{"formula": "CdSn3O4", "case": "sheet, +1% in-plane uniaxial strain perpendicular to the shortest lattice vector", "xc": "DFT (PBEsol)", "remark": "doubtful", "electron affinity [eV]": 2.74}
{"formula": "GeSb2S4", "case": "sheet, biaxially strained in plane by -0.5%", "xc": "optB88-vdW", "remark": "doubtful", "electron affinity [eV]": 4.93}